Simulation summary

r2SCAN+rVV10 gives a (100) slab of MgTe (space group P4$_{2}$/mnm) (Mg-terminated, with Te beneath) a surface energy per unit area of 0.34 J/m^2.
r2SCAN gives a (010) slab of Pb$_{3}$ZrTi$_{2}$O$_{9}$ (space group Pmm2) (terminated by a half-occupied layer of PbO, with TiO$_{2}$, PbO and ZrO$_{2}$ beneath) a surface energy per unit area of 0.84 J/m^2.
r2SCAN predicts that a (010) slab of Y$_{2}$Si$_{2}$O$_{7}$ (space group P2$_{1}$/m) (terminated by a half-occupied layer of Y, with 2 O beneath) has a surface energy per unit area of 1.51 J/m^2.
r2SCAN gives the (001) surface of Sr3In5 (space group Cmcm) (ending in half a plane of SrIn over Sr) a surface energy per unit area of 0.75 J/m^2.